{"formula": "trigonal Mg3RuZn8 intermetallic", "sg": "P3m1, #156", "case": "neutral Va(Zn) (site 1 of 4), 36-atom supercell, elemental reference states", "xc": "r2SCAN-L", "remark": "doubtful: it includes the strain energy of another functional's geometry", "formation energy [eV]": 0.67}
{"formula": "hexagonal Zr2PtPdAl2 intermetallic", "sg": "P-6m2, #187", "xc": "DFT-r2SCAN", "density of states within about 0.4 eV of the Fermi level [states/eV per atom]": 0.590}
{"formula": "monoclinic ordered Mg0.75Hg0.25Se", "sg": "Cm, #8", "xc": "DFT-PBEsol", "hole mass (harmonic mean over directions) [m_e]": 0.246}
{"formula": "tetragonal Ag2MgGeO4", "sg": "I-4, #82", "xc": "SevenNet-0 (machine-learned potential)", "elastic constant C44 [GPa]": 9.64, "Poisson's ratio (Hill average)": 0.449}